Computed values

transition-state theory on rev-vdW-DF2//r²SCAN+rVV10 (no better than guessing on published processes) gives the initial uptake of MoCl5 with no inhibitor on bare Mo(110) vs. AlN(0001) with θ(NH<sub>2</sub>) = 0.75 and θ(NH<sub>3</sub>) = 0.25 per top Al atom (partial pressure of the precursor: 10 Pa) (remark: this method missed its lab check on sticking probabilities; first steps on ideal surfaces, not a film's selectivity; this approach missed its lab check on selectivity; uptake on AlN may be too low; uptake on Mo(110) may be too high) a log10 of the uptake rate ratio of Mo(110) to AlN at 250 °C of 4.6, a log10 of the uptake rate ratio of Mo(110) to AlN at 400 °C of 4.7 and a log10 of the uptake rate ratio of Mo(110) to AlN at 550 °C of 4.7.